Calculated properties

Cs2Ag2TiTe4 (space group P42/mcm) / PBEsol (remark: doubtful) / static permittivity 9.7
β-lithium phosphate (space group Pmn2₁, no. 31) / r2SCAN / static permittivity 5.3
rhombohedral aluminum fluoride, +2.25% shear deformation between [11̄00] and [112̄0] / PBEsol / static permittivity 4.8 [observed: unstrained AlF3 (R-3c): static permittivity = 6]
Al₃GaS₆ (space group R3, no. 146) / PBE / static permittivity 18.6
ZnSiN2 (space group P3m1) / PBE (remark: doubtful) / static permittivity 11.0
CuAu-ordered GaAlN2 (space group P-4m2), -2% uniaxial strain along [001] / PBEsol / static permittivity 9.3
CdI2-type magnesium bromide (space group P3̄m1, no. 164), biaxially strained by +1% in the (0001) plane / PBE+D3(BJ) / static permittivity 6.3
Al₂As₂InP (space group I4̄m2, no. 119) / PBEsol (remark: doubtful) / static permittivity 12.8
Al₃As₄In (space group P4̄3m, no. 215) / PBE (remark: doubtful) / static permittivity 13.0
BBe₂CsF₂O₃ (space group R32, no. 155) / PBE / static permittivity 5.3
AlCdGaSe₄ (space group I4̄, no. 82), cell parameters taken from ZnGaAlSe₄ / r2SCAN / static permittivity 9.0
YAl3N4 (space group Cmmm), +1.5% biaxial strain in the (001) plane / PBE / static permittivity 79.5
tetragonal zircon bismuth vanadate (space group I4₁/amd, no. 141) / PBEsol / static permittivity 35.3 [observed: BiVO4 (monoclinic scheelite): static permittivity = 68 (ceramic, at microwave frequency)]
BeSO₄ (beryllium sulfate) (space group I4̄, no. 82), 2 GPa / PBE / static permittivity 4.4
FH₇Mg₄ (space group Amm2, no. 38), -0.5% [010] uniaxial strain / PBEsol / static permittivity 9.6
rhombohedral BaTiO3 (space group R3m), +2% biaxial strain in the (0001) plane / PBE / static permittivity 28.3 [observed: unstrained BaTiO3 (trigonal perovskite, R3m): static permittivity = 500 (173 to 203 K, approximate, below 100 MHz)]
Cs2RbF3 (space group I4/mmm), -1.2% biaxial strain in the (110) plane / PBE / static permittivity 10.5
Cd₂S₃Zn (space group Imm2, no. 44) / r2SCAN+D4 / static permittivity 8.9
AsMgNa (space group P4/nmm, no. 129), -1.5% strain along the [100] axis, no transverse cell relaxation / PBEsol (remark: doubtful) / static permittivity 16.3
C₂SiTi (space group P3m1, no. 156), biaxially strained by +1% in the (0001) plane / r2SCAN / static permittivity 17.6
Al₄AsGaP₄ (space group R3m, no. 160), 8 GPa / PBEsol / static permittivity 10.6
BeS₂TeZn₂ (space group Imm2, no. 44) / PBE / static permittivity 10.0
PbSiC2 (space group P3m1) / PBE (remark: doubtful) / static permittivity 15.5
2H-WSSe (space group P63mc) / PBE+D3(BJ) / static permittivity 12.6
rhombohedral perovskite potassium niobate / PBEsol / static permittivity 46.1 [observed: KNbO3 (Amm2): static permittivity = 1000 (single crystal, component paired with r42)]
K₂SiF₆ (potassium hexafluorosilicate) (space group Fm3̄m, no. 225) / LDA / static permittivity 4.8
elpasolite CLYC, +2% [110] uniaxial strain / r2SCAN / static permittivity 10.3
Al₂GaInN₄ (space group P4̄2m, no. 111) / PBE / static permittivity 10.4
tetragonal perovskite lead titanate, biaxially strained by -2.4% in the (001) plane / PBEsol / static permittivity 37.5 [observed: unstrained PbTiO3 (tetragonal perovskite, P4mm): static permittivity = 200 (298 K)]
LaYO₃ (lanthanum yttrium oxide) (space group P3m1, no. 156), 5 GPa / PBEsol / static permittivity 19.3 [observed: LaYO3 (Pnma): static permittivity = 29 (film, La2O3 and Y2O3 combined 1:1)]
hexagonal La2O3 (space group P-3m1), +1% biaxial strain in the (0001) plane / PBE (remark: doubtful: the differences between the cells may be largely numerical noise or rounding) / static permittivity 33.6 [observed: unstrained La2O3 (P-3m1): static permittivity = 30 (approximate)]
SiO₂ (silica) (space group P3₁21, no. 152) / LDA / static permittivity 4.7 [observed: static permittivity = 4.52 (quartz)]